Calculated properties

AgHg2InSe4 (Cm, #8)
functional: HSE06
remark: k-mesh untested
BTE-calculated a-axis lattice thermal conductivity κL at T = 300 K at the HSE06 level: 0.39 W/(m K)
κ_lat along the b axis at 300 K from the phonon Boltzmann equation in HSE06: 0.55 W/(m K)
lattice thermal cond. κ_latt ∥ c (T = 300 K, HSE06, Boltzmann eq.): 0.39 W/(m K)
mean phonon thermal conductivity κph at 300 K for isotopically pure material (Boltzmann transport, HSE06): 0.45 W/(m K)
κph at 300 K along the most thermally conductive direction, from the BTE at the HSE06 level: 0.55 W/(m K)

DyAsO4 (I41/amd, #141)
functional: HSE06
BTE-calculated a-axis lattice thermal conductivity κL at T = 300 K at the HSE06 level: 9.03 W/(m K)
κ_lat along the b axis at 300 K from the phonon Boltzmann equation in HSE06: 9.03 W/(m K)
lattice thermal cond. κ_latt ∥ c (T = 300 K, HSE06, Boltzmann eq.): 11.98 W/(m K)
Λ at κ_cum/κL = 0.5 (HSE06 phonon BTE, 300 K): 44.9 nm
mean phonon thermal conductivity κph at 300 K for isotopically pure material (Boltzmann transport, HSE06): 10.04 W/(m K)
four-phonon scattering fraction for heat-carrying phonons at 300 K (BTE, HSE06): 4.7 %

Sn3Se4 (R-3m, #166)
functional: HSE06+D3
remark: without scattering by electrons; metallic, and in good metals electrons carry most of the heat; the lattice part leaves out scattering by electrons, so may be too high
BTE-calculated a-axis lattice thermal conductivity κL at T = 300 K at the HSE06 level: 2.68 W/(m K)
κ_lat along the b axis at 300 K from the phonon Boltzmann equation in HSE06: 2.68 W/(m K)
lattice thermal cond. κ_latt ∥ c (T = 300 K, HSE06, Boltzmann eq.): 0.56 W/(m K)
κph at 300 K along the most thermally conductive direction, from the BTE at the HSE06 level: 2.68 W/(m K)
mean phonon thermal conductivity κph at 300 K for isotopically pure material (Boltzmann transport, HSE06): 2.00 W/(m K)

zinc-blende AlN
functional: HSE06
BTE-calculated a-axis lattice thermal conductivity κL at T = 300 K at the HSE06 level: 313.63 W/(m K)
κ_lat along the b axis at 300 K from the phonon Boltzmann equation in HSE06: 313.63 W/(m K)
lattice thermal cond. κ_latt ∥ c (T = 300 K, HSE06, Boltzmann eq.): 313.63 W/(m K)
Λ at κ_cum/κL = 0.5 (HSE06 phonon BTE, 300 K): 168.4 nm
mean phonon thermal conductivity κph at 300 K for isotopically pure material (Boltzmann transport, HSE06): 313.96 W/(m K)
four-phonon scattering fraction for heat-carrying phonons at 300 K (BTE, HSE06): 2.0 %
experiment: AlN (P63mc): thermal conductivity = 180 W/(m K) (ceramic, sintered), thermal conductivity = 250 W/(m K) (ceramic)

LiCaSb (Pnma, #62)
functional: HSE06
BTE-calculated a-axis lattice thermal conductivity κL at T = 300 K at the HSE06 level: 4.06 W/(m K)
κ_lat along the b axis at 300 K from the phonon Boltzmann equation in HSE06: 4.24 W/(m K)
lattice thermal cond. κ_latt ∥ c (T = 300 K, HSE06, Boltzmann eq.): 2.77 W/(m K)
Λ at κ_cum/κL = 0.5 (HSE06 phonon BTE, 300 K): 29.0 nm
mean phonon thermal conductivity κph at 300 K for isotopically pure material (Boltzmann transport, HSE06): 3.74 W/(m K)
four-phonon scattering fraction for heat-carrying phonons at 300 K (BTE, HSE06): 9.0 %

mullite-type Al5O6(BO3)
functional: HSE06
BTE-calculated a-axis lattice thermal conductivity κL at T = 300 K at the HSE06 level: 11.66 W/(m K)
κ_lat along the b axis at 300 K from the phonon Boltzmann equation in HSE06: 6.88 W/(m K)
lattice thermal cond. κ_latt ∥ c (T = 300 K, HSE06, Boltzmann eq.): 9.56 W/(m K)
Λ at κ_cum/κL = 0.5 (HSE06 phonon BTE, 300 K): 65.5 nm
mean phonon thermal conductivity κph at 300 K for isotopically pure material (Boltzmann transport, HSE06): 9.39 W/(m K)
four-phonon scattering fraction for heat-carrying phonons at 300 K (BTE, HSE06): 9.4 %
experiment: thermal conductivity = 4.96 W/(m K) (ceramic, 298 K, 99% dense)

AuScO2 (R-3m)
functional: HSE06
BTE-calculated a-axis lattice thermal conductivity κL at T = 300 K at the HSE06 level: 17.70 W/(m K)
κ_lat along the b axis at 300 K from the phonon Boltzmann equation in HSE06: 17.70 W/(m K)
lattice thermal cond. κ_latt ∥ c (T = 300 K, HSE06, Boltzmann eq.): 28.74 W/(m K)
Λ at κ_cum/κL = 0.5 (HSE06 phonon BTE, 300 K): 68.0 nm
mean phonon thermal conductivity κph at 300 K for isotopically pure material (Boltzmann transport, HSE06): 21.39 W/(m K)
four-phonon scattering fraction for heat-carrying phonons at 300 K (BTE, HSE06): 13.2 %

Ga2VO4 (Imma, #74)
functional: HSE06
remark: without scattering by spins
BTE-calculated a-axis lattice thermal conductivity κL at T = 300 K at the HSE06 level: 24.74 W/(m K)
κ_lat along the b axis at 300 K from the phonon Boltzmann equation in HSE06: 24.82 W/(m K)
lattice thermal cond. κ_latt ∥ c (T = 300 K, HSE06, Boltzmann eq.): 26.23 W/(m K)
mean phonon thermal conductivity κph at 300 K for isotopically pure material (Boltzmann transport, HSE06): 25.47 W/(m K)
κph at 300 K along the most thermally conductive direction, from the BTE at the HSE06 level: 26.23 W/(m K)

RaY2NiO5 (Immm, #71)
functional: HSE06
remark: without scattering by spins
BTE-calculated a-axis lattice thermal conductivity κL at T = 300 K at the HSE06 level: 4.05 W/(m K)
κ_lat along the b axis at 300 K from the phonon Boltzmann equation in HSE06: 3.44 W/(m K)
lattice thermal cond. κ_latt ∥ c (T = 300 K, HSE06, Boltzmann eq.): 2.69 W/(m K)
mean phonon thermal conductivity κph at 300 K for isotopically pure material (Boltzmann transport, HSE06): 3.40 W/(m K)
κph at 300 K along the most thermally conductive direction, from the BTE at the HSE06 level: 4.05 W/(m K)

CuAl5S8 (P-42m, #111)
functional: HSE06
BTE-calculated a-axis lattice thermal conductivity κL at T = 300 K at the HSE06 level: 8.29 W/(m K)
κ_lat along the b axis at 300 K from the phonon Boltzmann equation in HSE06: 8.29 W/(m K)
lattice thermal cond. κ_latt ∥ c (T = 300 K, HSE06, Boltzmann eq.): 4.14 W/(m K)
Λ at κ_cum/κL = 0.5 (HSE06 phonon BTE, 300 K): 107.4 nm
mean phonon thermal conductivity κph at 300 K for isotopically pure material (Boltzmann transport, HSE06): 6.96 W/(m K)
four-phonon scattering fraction for heat-carrying phonons at 300 K (BTE, HSE06): 10.1 %

GaAl2P3 (Cc, #9)
functional: HSE06
BTE-calculated a-axis lattice thermal conductivity κL at T = 300 K at the HSE06 level: 41.30 W/(m K)
κ_lat along the b axis at 300 K from the phonon Boltzmann equation in HSE06: 36.27 W/(m K)
lattice thermal cond. κ_latt ∥ c (T = 300 K, HSE06, Boltzmann eq.): 41.47 W/(m K)
Λ at κ_cum/κL = 0.5 (HSE06 phonon BTE, 300 K): 440.7 nm
mean phonon thermal conductivity κph at 300 K for isotopically pure material (Boltzmann transport, HSE06): 40.80 W/(m K)
four-phonon contribution to the total scattering rate of heat-carrying phonons at 300 K (HSE06): 5.1 %

ZnBe2Te3 (Cc, #9)
functional: HSE06
BTE-calculated a-axis lattice thermal conductivity κL at T = 300 K at the HSE06 level: 18.88 W/(m K)
κ_lat along the b axis at 300 K from the phonon Boltzmann equation in HSE06: 16.89 W/(m K)
lattice thermal cond. κ_latt ∥ c (T = 300 K, HSE06, Boltzmann eq.): 18.47 W/(m K)
Λ at κ_cum/κL = 0.5 (HSE06 phonon BTE, 300 K): 229.1 nm
mean phonon thermal conductivity κph at 300 K for isotopically pure material (Boltzmann transport, HSE06): 19.57 W/(m K)
four-phonon scattering fraction for heat-carrying phonons at 300 K (BTE, HSE06): 7.2 %

FeSi2 (Cmce)
functional: HSE06
BTE-calculated a-axis lattice thermal conductivity κL at T = 300 K at the HSE06 level: 28.44 W/(m K)
κ_lat along the b axis at 300 K from the phonon Boltzmann equation in HSE06: 29.84 W/(m K)
lattice thermal cond. κ_latt ∥ c (T = 300 K, HSE06, Boltzmann eq.): 28.82 W/(m K)
Λ at κ_cum/κL = 0.5 (HSE06 phonon BTE, 300 K): 57.2 nm
mean phonon thermal conductivity κph at 300 K for isotopically pure material (Boltzmann transport, HSE06): 30.00 W/(m K)
four-phonon scattering fraction for heat-carrying phonons at 300 K (BTE, HSE06): 2.7 %
experiment: thermal conductivity = 4 W/(m K) (300 K)

chalcopyrite AgAlSe2
functional: HSE06
BTE-calculated a-axis lattice thermal conductivity κL at T = 300 K at the HSE06 level: 1.23 W/(m K)
κ_lat along the b axis at 300 K from the phonon Boltzmann equation in HSE06: 1.23 W/(m K)
lattice thermal cond. κ_latt ∥ c (T = 300 K, HSE06, Boltzmann eq.): 1.04 W/(m K)
Λ at κ_cum/κL = 0.5 (HSE06 phonon BTE, 300 K): 33.3 nm
mean phonon thermal conductivity κph at 300 K for isotopically pure material (Boltzmann transport, HSE06): 1.17 W/(m K)
four-phonon scattering fraction for heat-carrying phonons at 300 K (BTE, HSE06): 26.6 %

Al2TeSe4 (I4/m)
functional: HSE06
BTE-calculated a-axis lattice thermal conductivity κL at T = 300 K at the HSE06 level: 3.00 W/(m K)
κ_lat along the b axis at 300 K from the phonon Boltzmann equation in HSE06: 3.00 W/(m K)
lattice thermal cond. κ_latt ∥ c (T = 300 K, HSE06, Boltzmann eq.): 5.14 W/(m K)
Λ at κ_cum/κL = 0.5 (HSE06 phonon BTE, 300 K): 44.3 nm
mean phonon thermal conductivity κph at 300 K for isotopically pure material (Boltzmann transport, HSE06): 3.77 W/(m K)
four-phonon scattering fraction for heat-carrying phonons at 300 K (BTE, HSE06): 8.2 %

ilmenite-type MgSnO3
functional: HSE06
BTE-calculated a-axis lattice thermal conductivity κL at T = 300 K at the HSE06 level: 13.26 W/(m K)
κ_lat along the b axis at 300 K from the phonon Boltzmann equation in HSE06: 13.26 W/(m K)
lattice thermal cond. κ_latt ∥ c (T = 300 K, HSE06, Boltzmann eq.): 12.06 W/(m K)
Λ at κ_cum/κL = 0.5 (HSE06 phonon BTE, 300 K): 85.9 nm
mean phonon thermal conductivity κph at 300 K for isotopically pure material (Boltzmann transport, HSE06): 13.16 W/(m K)
four-phonon scattering fraction for heat-carrying phonons at 300 K (BTE, HSE06): 3.6 %
experiment: MgSnO3 (phase not stated): thermal conductivity = 0.0808 W/(cm K) (321.7 K, bulk density 5.18 g/cm3, water absorption 0.26%), thermal conductivity = 0.0761 W/(cm K) (317.3 K, bulk density 5.18 g/cm3, water absorption 0.26%)

CdGa4Sb4Se (R3m, #160)
functional: HSE06
BTE-calculated a-axis lattice thermal conductivity κL at T = 300 K at the HSE06 level: 13.18 W/(m K)
κ_lat along the b axis at 300 K from the phonon Boltzmann equation in HSE06: 13.18 W/(m K)
lattice thermal cond. κ_latt ∥ c (T = 300 K, HSE06, Boltzmann eq.): 8.08 W/(m K)
Λ at κ_cum/κL = 0.5 (HSE06 phonon BTE, 300 K): 175.1 nm
mean phonon thermal conductivity κph at 300 K for isotopically pure material (Boltzmann transport, HSE06): 11.71 W/(m K)
four-phonon scattering fraction for heat-carrying phonons at 300 K (BTE, HSE06): 16.3 %

Sr6ZrO8 (Fm-3m, #225)
functional: HSE06
BTE-calculated a-axis lattice thermal conductivity κL at T = 300 K at the HSE06 level: 4.47 W/(m K)
κ_lat along the b axis at 300 K from the phonon Boltzmann equation in HSE06: 4.47 W/(m K)
lattice thermal cond. κ_latt ∥ c (T = 300 K, HSE06, Boltzmann eq.): 4.47 W/(m K)
Λ at κ_cum/κL = 0.5 (HSE06 phonon BTE, 300 K): 40.0 nm
mean phonon thermal conductivity κph at 300 K for isotopically pure material (Boltzmann transport, HSE06): 4.48 W/(m K)
four-phonon scattering fraction for heat-carrying phonons at 300 K (BTE, HSE06): 6.2 %

beta-Ga2O3 (C2/m, #12)
functional: HSE06
BTE-calculated a-axis lattice thermal conductivity κL at T = 300 K at the HSE06 level: 12.57 W/(m K)
κ_lat along the b axis at 300 K from the phonon Boltzmann equation in HSE06: 20.71 W/(m K)
lattice thermal cond. κ_latt ∥ c (T = 300 K, HSE06, Boltzmann eq.): 15.55 W/(m K)
Λ at κ_cum/κL = 0.5 (HSE06 phonon BTE, 300 K): 67.5 nm
mean phonon thermal conductivity κph at 300 K for isotopically pure material (Boltzmann transport, HSE06): 16.49 W/(m K)
four-phonon scattering fraction for heat-carrying phonons at 300 K (BTE, HSE06): 5.7 %
experiment: thermal conductivity = 21 W/(m K) (β)

Lu2ZrO5 (Cmcm)
functional: HSE06
BTE-calculated a-axis lattice thermal conductivity κL at T = 300 K at the HSE06 level: 12.87 W/(m K)
κ_lat along the b axis at 300 K from the phonon Boltzmann equation in HSE06: 9.09 W/(m K)
lattice thermal cond. κ_latt ∥ c (T = 300 K, HSE06, Boltzmann eq.): 14.19 W/(m K)
Λ at κ_cum/κL = 0.5 (HSE06 phonon BTE, 300 K): 89.5 nm
mean phonon thermal conductivity κph at 300 K for isotopically pure material (Boltzmann transport, HSE06): 12.08 W/(m K)
four-phonon scattering fraction for heat-carrying phonons at 300 K (BTE, HSE06): 5.0 %

Ca2V3O8 (C2/m, #12)
functional: HSE06
remark: without scattering by spins, k-mesh untested
BTE-calculated a-axis lattice thermal conductivity κL at T = 300 K at the HSE06 level: 4.98 W/(m K)
κ_lat along the b axis at 300 K from the phonon Boltzmann equation in HSE06: 4.72 W/(m K)
lattice thermal cond. κ_latt ∥ c (T = 300 K, HSE06, Boltzmann eq.): 5.69 W/(m K)
mean phonon thermal conductivity κph at 300 K for isotopically pure material (Boltzmann transport, HSE06): 5.13 W/(m K)
κph at 300 K along the most thermally conductive direction, from the BTE at the HSE06 level: 5.71 W/(m K)

ordered Mg0.5Zn0.5Se0.5S0.5 (P3m1, #156)
functional: HSE06
BTE-calculated a-axis lattice thermal conductivity κL at T = 300 K at the HSE06 level: 18.30 W/(m K)
κ_lat along the b axis at 300 K from the phonon Boltzmann equation in HSE06: 18.30 W/(m K)
lattice thermal cond. κ_latt ∥ c (T = 300 K, HSE06, Boltzmann eq.): 13.20 W/(m K)
Λ at κ_cum/κL = 0.5 (HSE06 phonon BTE, 300 K): 104.2 nm
mean phonon thermal conductivity κph at 300 K for isotopically pure material (Boltzmann transport, HSE06): 17.43 W/(m K)
four-phonon scattering fraction for heat-carrying phonons at 300 K (BTE, HSE06): 13.0 %

CrAsO4 (Pnma)
functional: HSE06
remark: without scattering by spins
BTE-calculated a-axis lattice thermal conductivity κL at T = 300 K at the HSE06 level: 15.85 W/(m K)
κ_lat along the b axis at 300 K from the phonon Boltzmann equation in HSE06: 16.32 W/(m K)
lattice thermal cond. κ_latt ∥ c (T = 300 K, HSE06, Boltzmann eq.): 15.64 W/(m K)
mean phonon thermal conductivity κph at 300 K for isotopically pure material (Boltzmann transport, HSE06): 16.01 W/(m K)
κph at 300 K along the most thermally conductive direction, from the BTE at the HSE06 level: 16.32 W/(m K)

InGeO3 (P-31m, #162)
functional: HSE06
BTE-calculated a-axis lattice thermal conductivity κL at T = 300 K at the HSE06 level: 22.07 W/(m K)
κ_lat along the b axis at 300 K from the phonon Boltzmann equation in HSE06: 22.07 W/(m K)
lattice thermal cond. κ_latt ∥ c (T = 300 K, HSE06, Boltzmann eq.): 17.05 W/(m K)
Λ at κ_cum/κL = 0.5 (HSE06 phonon BTE, 300 K): 226.9 nm
mean phonon thermal conductivity κph at 300 K for isotopically pure material (Boltzmann transport, HSE06): 20.59 W/(m K)
four-phonon scattering fraction for heat-carrying phonons at 300 K (BTE, HSE06): 5.0 %